{"formula": "Fe1 O2 Tl1", "sg": "Pnma", "xc": "r2SCAN+U", "largest atomic moment [μB]": 3.68, "magnetisation [T]": 0.00, "lead of parallel spins over the best other order [meV per magnetic atom]": -329.3}
{"formula": "Gd5 O12 Ru2", "sg": "C2/m", "xc": "r²SCAN", "largest atomic moment [μB]": 6.86, "magnetisation [T]": 0.00, "lead of parallel spins over the best other order [meV per magnetic atom]": -11}
{"formula": "Sr3HfV2O9", "sg": "P-3m1", "xc": "r²SCAN", "remark": "the magnetic order is undecided", "largest atomic moment [μB]": 0.82, "magnetisation [T]": 0.13, "size of the spin polarisation at Fermi level [%]": 100, "lead of parallel spins over the best other order [meV per magnetic atom]": 1}
{"formula": "Ca11 Fe2 N10", "sg": "Cm", "xc": "r²SCAN", "remark": "the magnetic order is undecided", "largest atomic moment [μB]": 1.47, "magnetisation [T]": 0.00, "lead of parallel spins over the best other order [meV per magnetic atom]": -1}
{"formula": "Mo7 O30 Sm7", "sg": "R3̄", "xc": "r2SCAN+U", "remark": "4f moments left out; the magnetic order is undecided", "largest atomic moment [μB]": 1.67, "magnetisation [T]": 0.06, "lead of parallel spins over the best other order [meV per magnetic atom]": 0.0}
{"formula": "Cu1 K2 O2", "sg": "Immm", "xc": "r2SCAN+U", "largest atomic moment [μB]": 0.59, "magnetisation [T]": 0.00, "lead of parallel spins over the best other order [meV per magnetic atom]": -5}
{"formula": "Mg4 O3 Sc4", "sg": "F4̄3m", "xc": "r2SCAN+rVV10", "remark": "the magnetic order is undecided", "largest atomic moment [μB]": 0.16, "magnetisation [T]": 0.13, "size of the spin polarisation at Fermi level [%]": 9}
{"formula": "Ba2 O4 W1", "sg": "I4/mmm", "xc": "r²SCAN", "largest atomic moment [μB]": 0.68, "magnetisation [T]": 0.00, "size of the spin polarisation at Fermi level [%]": 0.00, "lead of parallel spins over the best other order [meV per magnetic atom]": -65}
{"formula": "Ti5SnTe2", "sg": "I4/mcm", "xc": "r2SCAN+rVV10", "remark": "the magnetic order is undecided", "largest atomic moment [μB]": 0.17, "magnetisation [T]": 0.00, "size of the spin polarisation at Fermi level [%]": 0.00, "lead of parallel spins over the best other order [meV per magnetic atom]": 0.0}
{"formula": "Al1 Mo1 O4", "sg": "Cmmm", "xc": "r2SCAN+U", "largest atomic moment [μB]": 0.52, "magnetisation [T]": 0.00, "lead of parallel spins over the best other order [meV per magnetic atom]": -46}
{"formula": "LiUN2", "sg": "I41/amd", "xc": "r²SCAN", "largest atomic moment [μB]": 0.95, "magnetisation [T]": 0.00, "lead of parallel spins over the best other order [meV per magnetic atom]": -34}
{"formula": "Ba7PbMn6O20", "sg": "Cm", "xc": "r²SCAN", "largest atomic moment [μB]": 2.42, "magnetisation [T]": 0.00, "lead of parallel spins over the best other order [meV per magnetic atom]": -31}
{"formula": "Co1 Fe2", "sg": "P4/mmm", "xc": "r²SCAN", "largest atomic moment [μB]": 2.96, "magnetisation [T]": 2.46, "size of the spin polarisation at Fermi level [%]": 41, "lead of parallel spins over the best other order [meV per magnetic atom]": 257, "measured": "Co1 Fe2 (phase not stated): saturation magnetisation = 2.43 T (298 K, saturation induction, approximate composition)"}
{"formula": "F8 Sn1 V1", "sg": "Pmna", "xc": "r2SCAN+U+rVV10", "largest atomic moment [μB]": 0.76, "magnetisation [T]": 0.00, "lead of parallel spins over the best other order [meV per magnetic atom]": -10}
{"formula": "Sm6ReO12", "sg": "P21/c", "xc": "r²SCAN", "remark": "4f moments left out; the magnetic order is undecided", "largest atomic moment [μB]": 0.40, "magnetisation [T]": 0.04, "lead of parallel spins over the best other order [meV per magnetic atom]": 0.0}
{"formula": "ScZrFe4", "sg": "F-43m", "xc": "r²SCAN", "largest atomic moment [μB]": 2.51, "magnetisation [T]": 0.92, "size of the spin polarisation at Fermi level [%]": 19, "lead of parallel spins over the best other order [meV per magnetic atom]": 177}
{"formula": "Cu3 La1 O4", "sg": "Pm3̄n", "xc": "r²SCAN", "largest atomic moment [μB]": 0.38, "magnetisation [T]": 0.00, "size of the spin polarisation at Fermi level [%]": 0.00, "lead of parallel spins over the best other order [meV per magnetic atom]": -10}
{"formula": "CaNi3B", "sg": "Pm-3m", "xc": "r²SCAN", "largest atomic moment [μB]": 0.26, "magnetisation [T]": 0.15, "size of the spin polarisation at Fermi level [%]": 33, "lead of parallel spins over the best other order [meV per magnetic atom]": 6}
{"formula": "Li5CaLaTe2", "sg": "P4/nmm", "xc": "r²SCAN", "remark": "the magnetic order is undecided", "largest atomic moment [μB]": 0.04, "magnetisation [T]": 0.02, "size of the spin polarisation at Fermi level [%]": 14}
{"formula": "Cu1 Mn3 Ni2", "sg": "P3̄m1", "xc": "r²SCAN", "largest atomic moment [μB]": 3.73, "magnetisation [T]": 2.01, "size of the spin polarisation at Fermi level [%]": 35, "lead of parallel spins over the best other order [meV per magnetic atom]": 16.7}
{"formula": "Gd2 Pb1 S4", "sg": "I4̄2d", "xc": "HSE", "largest atomic moment [μB]": 7.00, "magnetisation [T]": 0.00, "lead of parallel spins over the best other order [meV per magnetic atom]": -1}
{"formula": "rutile RuO₂", "xc": "r²SCAN", "largest atomic moment [μB]": 0.75, "magnetisation [T]": 0.00, "size of the spin polarisation at Fermi level [%]": 0.00, "lead of parallel spins over the best other order [meV per magnetic atom]": -32}
{"formula": "In6ReO12", "sg": "R-3", "xc": "r²SCAN", "remark": "the magnetic order is undecided", "largest atomic moment [μB]": 0.44, "magnetisation [T]": 0.05, "lead of parallel spins over the best other order [meV per magnetic atom]": -1}
{"formula": "Ga1 Ge3 Nb12", "sg": "Fm3̄", "xc": "r²SCAN", "remark": "the magnetic order is undecided", "largest atomic moment [μB]": 0.08, "magnetisation [T]": 0.08, "size of the spin polarisation at Fermi level [%]": 1, "lead of parallel spins over the best other order [meV per magnetic atom]": 1}